Compound, Space group, System, Theory, Voronoi atomic spin population ρ [electrons]
diamond cubic Si, Fd-3m, "Ge_Si–Co_i center, charge +1, spin 1, about C2v symmetry, nucleus: Si with 4 Si at 2.36 to 2.39 Å and 1 Co at 2.73 Å, 2.73 Å from the atom with the most spin", r2SCAN on HSE06 geometries, -0.006